Within rev-vdW-DF2, solid Al(iPr-guan)3 (molecular crystal, space group P-1, 2 formula units per primitive cell, hypothetical packing copied from the In analogue) is found to have an average aluminum–nitrogen bond length of 2.037 Å, a shortest intermolecular H···H distance of 2.17 Å, a closest approach of carbon and hydrogen atoms in different molecules of 2.83 Å and a shortest intermolecular C···C distance of 3.64 Å.

Within rev-vdW-DF2, solid Al2(C8H15N2)2(Et)4 (C8H15N2 has SMILES CCC(C)N=C1CCC[N-]1) (molecular crystal, space group P21/c, 2 formula units per primitive cell) is found to have an average aluminum–nitrogen bond length of 1.950 Å, an average aluminum–carbon bond length of 2.002 Å, a shortest intermolecular H···H distance of 2.18 Å, a closest approach of carbon and hydrogen atoms in different molecules of 2.80 Å and a shortest intermolecular C···C distance of 3.63 Å.

Within rev-vdW-DF2, solid Al(NMe3)H3 (molecular crystal, space group R3m, 1 formula unit per primitive cell, hypothetical packing copied from the Ga analogue) (remark: the crystal has an imaginary mode) is found to have an average aluminum–nitrogen bond length of 2.015 Å, a closest approach of carbon and hydrogen atoms in different molecules of 2.82 Å, a shortest intermolecular H···H distance of 2.38 Å, a shortest intermolecular C···C distance of 4.09 Å and a closest approach of aluminum and carbon atoms in different molecules of 4.36 Å.

Within rev-vdW-DF2, solid Al(C11H24N3)3 (C11H24N3 has SMILES CCN(CC)C(=NC(C)C)[N-]C(C)C) (molecular crystal, space group C2/c, 2 formula units per primitive cell, hypothetical packing copied from the In analogue) is found to have an average aluminum–nitrogen bond length of 2.036 Å, a shortest intermolecular H···H distance of 2.17 Å, a closest approach of carbon and hydrogen atoms in different molecules of 2.79 Å and a shortest intermolecular C···C distance of 3.68 Å.

solid Al2(C7H8NO)2(Me)4 (C7H8NO has SMILES CC([O-])c1ccccn1) (molecular crystal, space group P2/c, 2 formula units per primitive cell, hypothetical packing copied from the Ga analogue) was studied in rev-vdW-DF2, where its average aluminum–nitrogen bond length equals 2.146 Å, its average aluminum–oxygen bond length equals 1.920 Å, its average aluminum–carbon bond length equals 2.004 Å, its shortest intermolecular H···H distance equals 2.15 Å, its shortest intermolecular C···C distance equals 3.33 Å and its closest approach of carbon and hydrogen atoms in different molecules equals 2.83 Å.

solid Al(C14H26N3)(Me)2 (C14H26N3 has SMILES CC(C)(C)NCc1ccc(CNC(C)(C)C)[n-]1) (molecular crystal, space group P-1, 2 formula units per primitive cell) was studied in rev-vdW-DF2, where its average aluminum–nitrogen bond length equals 2.114 Å, its average aluminum–carbon bond length equals 1.991 Å, its closest approach of carbon and hydrogen atoms in different molecules equals 2.48 Å, its shortest intermolecular H···H distance equals 2.14 Å and its shortest intermolecular C···C distance equals 3.50 Å.

solid Al2(C8H20N3)H5 (C8H20N3 has SMILES CN(C)CC[N-]CCN(C)C) (molecular crystal, space group P212121, 4 formula units per primitive cell) was studied in rev-vdW-DF2, where its average aluminum–nitrogen bond length equals 2.094 Å, its shortest intermolecular H···H distance equals 2.23 Å, its closest approach of carbon and hydrogen atoms in different molecules equals 2.86 Å, its shortest intermolecular C···C distance equals 3.66 Å and its closest approach of aluminum and carbon atoms in different molecules equals 3.83 Å.

Within rev-vdW-DF2, solid Al(C7H11N2)(Me)2 (C7H11N2 has SMILES CN(C)Cc1ccc[n-]1) (molecular crystal, space group P21/c, 4 formula units per primitive cell) is found to have an average aluminum–nitrogen bond length of 1.973 Å, an average aluminum–carbon bond length of 1.976 Å, a closest approach of carbon and hydrogen atoms in different molecules of 2.66 Å, a shortest intermolecular C···C distance of 3.34 Å, a shortest intermolecular H···H distance of 2.20 Å and a closest approach of aluminum and carbon atoms in different molecules of 3.95 Å.